{"compound": "Ti-Pd-Sn compound Ti26Pd27Sn25", "space_group": "No. 146", "method": "r2SCAN", "crystal density [g/cm³]": 7.72, "energy relative to competing phases [meV/atom]": 33, "cohesive energy of the solid [eV/atom]": 4.63}
{"compound": "Nb-Ga-Al compound Nb5Ga2Al15", "space_group": "No. 65", "method": "r2SCAN", "crystal density [g/cm³]": 4.81, "energy relative to competing phases [meV/atom]": 58, "cohesive energy of the solid [eV/atom]": 4.55, "Fermi-level density of states [per eV per atom]": 0.33}
{"compound": "KSc3S5 (potassium scandium sulfide)", "space_group": "No. 62", "method": "r2SCAN+rVV10", "crystal density [g/cm³]": 2.70, "cohesive energy of the solid [eV/atom]": 5.34}
{"compound": "TaNb2O6 (tantalum niobium oxide)", "space_group": "No. 136", "method": "r2SCAN", "crystal density [g/cm³]": 7.19, "energy relative to competing phases [meV/atom]": 37, "cohesive energy of the solid [eV/atom]": 7.02, "Fermi-level density of states [per eV per atom]": 0.24}
{"compound": "KSr4Hf3Ti2ON9", "space_group": "No. 129", "method": "r2SCAN", "crystal density [g/cm³]": 6.09, "energy relative to competing phases [meV/atom]": 24, "cohesive energy of the solid [eV/atom]": 5.85}
{"compound": "Ag2CdGeS4", "space_group": "Pna21", "measured": "density = 4.827 g/cm³ (orthorhombic, Pna2_1, X-ray density)", "method": "r2SCAN", "crystal density [g/cm³]": 4.76, "energy relative to competing phases [meV/atom]": -14, "cohesive energy of the solid [eV/atom]": 3.26}
{"compound": "NbRhSi", "space_group": "Pnma", "method": "r2SCAN", "crystal density [g/cm³]": 8.47, "energy relative to competing phases [meV/atom]": -151, "cohesive energy of the solid [eV/atom]": 6.43, "Fermi-level density of states [per eV per atom]": 0.19}
{"compound": "2H-BaNiO3", "space_group": "P63/mmc", "method": "r2SCAN+U", "crystal density [g/cm³]": 6.13, "energy relative to competing phases [meV/atom]": -69}